First-principles data

* interstitial B at the Σ7 (321)[-111] symmetric tilt grain boundary in bcc W, 60-site bicrystal (narrowest width 5.5 Å, GBs 13 Å apart) with one B per 0.38 nm² of GB, stretched normal to the GB plane at 0 K with the lateral cell vectors frozen, strain defined with respect to the clean GB cell's length: r2SCAN meta-GGA (remark: not fully relaxed) radius of the largest void, to the nearest nucleus (at 18% strain) 2.9 Å, largest lateral slip between neighbouring atoms (at 18% strain) 1.5 Å